compound & symmetry & case & theory & remark & result \\
\hline
gaseous Ti(iPr)Cl3 & - & name: trichloro(isopropyl)titanium & G0W0@ωB97X-D3(BJ)//ωB97X-D3(BJ) & not checked against measurements & binding energy of occupied level 13 counted down from the HOMO, degenerate levels counted once 19.6 eV; binding energy of occupied level 14 counted down from the HOMO, degenerate levels counted once 22.9 eV; binding energy of occupied level 15 counted down from the HOMO, degenerate levels counted once 24.5 eV; binding energy of occupied level 16 counted down from the HOMO, degenerate levels counted once 25.1 eV \\
amorphous HfO2 on amorphous InGaZn4O7 & - & O atom (bonded to 1 Ga at 1.97 Å, 2 Zn at 1.98 to 2.06 Å and 1 In at 2.14 Å; 2.6 Å from the defect's centre; 3.5 Å into the amorphous InGaZn4O7 from the interface) at an O vacancy (charge 0; 2.7 Å into the amorphous InGaZn4O7 from the interface) in a stack & r²SCAN ΔSCF on HSE06 geometries & atoms' shifts narrowly missed their lab check; one small model of the interface & O 1s binding energy shift relative to the average inside the defect-free amorphous InGaZn4O7 0.09 eV \\
amorphous In-Ga oxide (In:Ga = 1:2) & - & O atom (neighbours Ga at 1.84 Å (which has 4 O), Ga at 1.92 Å (5 O), Ga at 1.98 Å (6 O)), defect-free, quenched sample 4, 1 eV broadening, energy scale calibrated to ZnO's measured peak & r²SCAN with a full core hole & such values missed their lab check; a learned potential made the glass & O K-edge XANES onset energy at σ = 0.25 Mb 532.80 eV; absorption-weighted mean photon energy ⟨E⟩ at the O K edge from 528 to 548 eV 538.92 eV; oxygen K-edge absorption peak energy (1st of 3 peaks) 534.6 eV; absorption peak position E_peak at the O K edge (peak 2 of 3) 539.9 eV; hν at O K-edge XAS peak 3 of 3 545.1 eV \\
unsupported 6-cation-layer (100) slab cleaved from ferroelectric o-Hf0.5Zr0.5O2 (Pca21) & - & polar axis c, Hf and Zr in alternate planes, 1×2 cell, bare, doped with 1 Ta for Hf and 1 N for O per 51 Å² cell, dopants in the middle layers & r²SCAN on r²SCAN+rVV10 geometries & not checked against measurements; the doped film is only metastable & E_sol (monoclinic TaON consumed, monoclinic HfO2 released) 0.490 eV per Ta \\
amorphous Ga-Zn mixed oxide with a molar Ga-to-Zn ratio of 5:1 & - & O atom (bonded to 3 Ga; 2.20 Å from the defect) at an O vacancy (charge +2; the missing O was bonded to 2 Ga and 1 Zn; nearest metals Ga at 1.6 Å, Ga at 2.4 Å, Zn at 2.8 Å, Ga at 3.4 Å and Ga at 3.6 Å) & r2SCAN & such values missed their lab check; a learned potential made the glass & ¹⁷O C_Q 4.77 MHz; EFG asymmetry parameter η 0.79 \\
CH2C(CH2)NC adsorbed at 8.6 SiCl nm⁻² precoverage on the Ni-terminated δ-Ni2Si(100) surface (axes b<a<c) & - & surface cell area 1.05 nm² & r²SCAN+rVV10//rev-vdW-DF2 & the same calculation in rev-vdW-DF2 missed its lab check on clean surfaces; the layer has a lower arrangement that the search missed & formation energy E_f with respect to gaseous CH4, NH3 and H2 8.95 eV \\
Mo1 N1 & Pnma, #62 & interstitial F (F_{i}) diffusion & r2SCAN & not checked against measurements; the small cell strains the saddle, raising its energy & energy barrier to diffusion parallel to the (100) plane uncorrected for zero-point vibrations 2.13 eV; migration energy Em within the (100) plane including zero-point energy 2.11 eV \\
H2O2* decomposition to OOH* + H* over Mo(110) in the presence of coadsorbed ethylcyclopentadienyl (EtCp) at 2.3 nm⁻² & - & surface cell area 1.75 nm² & rev-vdW-DF2 & this method missed its lab check on clean surfaces' barriers; an adsorbed state may be short-lived; only an estimate, as no saddle converged; the top lies below the separated reactants or products & forward activation barrier from the adsorbed reactant -0.08 eV \\
hexagonal La2O3 & P-3m1 & Al on La's site next to N on O's site, charge +4, at a 4-fold site of O, C1 symmetry, local vibrational mode: the 2nd highest of 6, an asymmetric O-N-O stretch & r2SCAN & its lab check passed, but had no case like this & harmonic ¹⁴N → ¹⁵N isotope shift for the defect N atom -19.4 1/cm \\
low-density amorphous InGaZnO4 (5.24 g/cm³) & - & O atom (neighbours Ga at 1.81 Å (which has 4 O), Zn at 1.93 Å (4 O), In at 2.04 Å (5 O)), quenched sample no. 5, free of defects, convolved with a 1 eV broadening function, energies calibrated on the observed peak of ZnO & r²SCAN with a full core hole & such values missed their lab check; a learned potential made the glass & O K-edge XANES onset energy at σ = 0.25 Mb 532.25 eV; absorption-weighted mean photon energy ⟨E⟩ at the O K edge from 528 to 548 eV 538.76 eV; oxygen K-edge absorption peak energy (1st of 3 peaks) 534.3 eV; absorption peak position E_peak at the O K edge (peak 2 of 3) 537.5 eV; hν at O K-edge XAS peak 3 of 3 540.6 eV \\
low-cristobalite SiO2 (101) facet terminated by single silanols at 4.9/nm² & - & F atom (in ClF2; bonded to Cl; F-Cl 1.64 Å) of reacted ClF3 (split into ClF2HO (with OH from the slab, with no bond to the surface) and F (on Si)), surface concentration Γ = 0.61 nm⁻² & r²SCAN ΔSCF on r²SCAN+rVV10 geometries & not checked against measurements; other products may be lower; less sure, as electrons probably drifted into a level that the hole pulls down & ΔBE F 1s vs. gaseous ClF3 reference averaged over 3 F atoms bonded to Cl -0.76 eV; final-state effect on the F 1s BE shift, referenced to F bonded to Cl in the gas-phase ClF3 molecule (average of 3 such atoms) -0.94 eV \\
amorphous indium gallium zinc oxide with an atomic ratio of In:Ga:Zn = 2:3:1 & - & O atom (bonded to 2 Ga and 1 Zn; 3.69 Å from the defect) at an O vacancy (charge +2; the missing O was bonded to 2 Ga and 1 Zn; nearest metals Ga at 2.0 Å, Zn at 2.1 Å, Zn at 2.7 Å, Ga at 3.2 Å and Ga at 3.2 Å) & r2SCAN & such values missed their lab check; a learned potential made the glass; includes a lasting rearrangement of the glass & ¹⁷O C_Q 3.80 MHz; EFG asymmetry parameter η 0.88 \\
diamond cubic Si & Fd-3m & Ga on Si's site next to interstitial Ni, charge 0, spin 1/2, about Cs symmetry, nucleus: Ni with 5 Si at 2.31 to 2.36 Å and 1 Ga at 2.37 Å, part of the defect and with the most spin & r²SCAN on HSE06 geometries & transition-metal guests' couplings missed their lab check; much of the isotropic part may be the PAW potential's error; the orbital term is left out, and may be large & Fermi contact term for ⁶¹Ni 39.4 MHz \\
N1 Ta1 & P-6m2, #187 & S in an interstitial position (S_{i}), minimum-energy configuration, S_N plus kicked-out N, S coordination 6 Ta + 4 N, off-lattice host N & r2SCAN & - & S vibrational energy ħω (lowest of three modes, frozen host lattice) 57 meV; S LVM energy (middle of 3 modes, fixed host) 62 meV; ħω_max of the three S modes (fixed host) 64 meV \\
Bi6 cluster on Rh(111) & - & energetically preferred 3D or upright adsorption geometry & PBEsol & - & shortest Bi-Bi distance in the cluster 2.79 Å; shortest distance to a surface Rh atom 2.59 Å; Q_Bader of the cluster 1.46 e; net Hirshfeld spin moment of the cluster 0.0 μB; binding energy of the cluster to the surface, relative to the free cluster in the same frozen geometry (positive if bound) 9.86 eV \\
Si–N bond-breaking reaction of Si(OH)F2-NHSiH3 (a cluster representing silicon nitride) with F⁻ and NH4⁺ in water & - & associative reaction path, 1 M etchant as a preformed complex, 3 added explicit waters & ωB97M-V/SMD//B3LYP-D4 & this method missed its lab check & ΔG_TS4 relative to the sum of the isolated reactants (Si-N scission, T = 25 °C) 17.3 kJ mol⁻¹; ΔG of the product complex vs. separated reactants (25 °C) -32.9 kJ mol⁻¹ \\
gaseous ClO2 & - & name: chlorine dioxide & binary-encounter-Bethe (BEB) theory on G0W0 levels//ωB97X-D3(BJ) & this method missed its lab check & peak electron-impact TICS 5.88 Å² \\
excess Ti atom in non-crystalline HfO2 & - & εF = Eg/2, referenced to the VBM & DD-PBE0 on r²SCAN geometries & not checked against measurements; a learned potential made the glass & most stable charge state 4 e \\
F-43m CdTe containing 4.5×10²⁰ cm⁻³ of Cu_Cd defects (3.12% of Cd sites) & - & periodically repeated neutral impurity, at the pure host's r2SCAN+rVV10 lattice constants, SOC not included & LAK on r²SCAN geometries & not checked against measurements & retained spectral weight (unfolded band, Fermi surface) 68 %; Cu-derived fraction of the band at the Fermi level EF 20 %; site-projected band weight at the Fermi surface (replaced atom, before doping) 0.5 % \\
individual Mg adatom at the Ag(111) B-step with triangular microfacets & - & - & transition-state theory on r²SCAN+rVV10 & this method missed its lab check on barriers & jump rate per path over the step edge to the lower terrace at 25 °C 7.8e+06 s⁻¹; jump rate per path over the step edge to the lower terrace at 100 °C 1e+08 s⁻¹; jump rate per path over the step edge to the lower terrace at 250 °C 1.9e+09 s⁻¹; jump rate per path over the step edge to the lower terrace at 400 °C 9.5e+09 s⁻¹ \\
bare Cu(100) & - & surface Cu atom (bonded to 8 Cu, and to Si of the adsorbate; level with the adsorbate-free surface's top heavy atom) beside reacted SiH2Cl2 (split into ClH2Si (on Cu) and Cl (on Cu)), coverage 0.99 per nm² & PBEsol ΔSCF on r²SCAN+rVV10 geometries & its lab check passed, but had no case like this; other products may be lower & Cu 2p3/2 core-level binding energy relative to EF (calibrated against one experimental peak) 933.06 eV; copper 2p3/2 core-electron binding energy shift (ΔCEBE) from the same level in the substrate 0.25 eV \\
Al(C2H5)3* → Al(C2H5)2* + C2H5* on the (110) face of IrAl, Al/Ir-terminated, with 6.8 Cl nm⁻² preadsorbed & - & surface cell area 1.02 nm² & harmonic transition-state theory on r²SCAN+rVV10//rev-vdW-DF2 & the same calculation in rev-vdW-DF2 missed its lab check on clean surfaces' barriers; any barrier to entering the layer is left out; the saddle is mainly another motion than the bond's breaking; may be too fast, as any rise to the separated fragments isn't counted & log10 of the reactive sticking coefficient at 300 °C, neglecting site blocking by the layer 0.0 \\
N3 Nb4 & I4/mmm, #139 & interstitial Ta (Ta_{i}) diffusion & RPBE on r²SCAN geometries & not checked against measurements & activation energy for migration within the (001) plane 1.07 eV; upper limit on the migration energy for diffusion in all three dimensions 2.65 eV; transition-state solution energy of Ta, highest saddle, vs. elemental bulk Ta 8.47 eV; relative energy of the true interstitial configuration, referenced to the most stable configuration with the atom on a host site 0.29 eV; activation energy for migration as a true interstitial, with no stop on a host atom's site 2.37 eV \\
amorphous Ga-Zn mixed oxide with a molar Ga-to-Zn ratio of 1:2 & - & O atom (neighbours Ga at 1.88 Å (which has 4 O), Ga at 1.88 Å (4 O), Zn at 1.95 Å (4 O)), quenched sample no. 5, free of defects, convolved with a 1 eV broadening function, energies calibrated on the observed peak of ZnO & LAK with a full core hole on r²SCAN geometries & such values missed their lab check; a learned potential made the glass & O K-edge XANES onset energy at σ = 0.25 Mb 532.49 eV; absorption-weighted mean photon energy ⟨E⟩ at the O K edge from 528 to 548 eV 538.74 eV; oxygen K-edge absorption peak energy (1st of 4 peaks) 534.5 eV; absorption peak position E_peak at the O K edge (peak 2 of 4) 537.3 eV; hν at O K-edge XAS peak 3 of 4 538.8 eV; O K-edge XAS peak position (4th of 4 peaks) 542.2 eV \\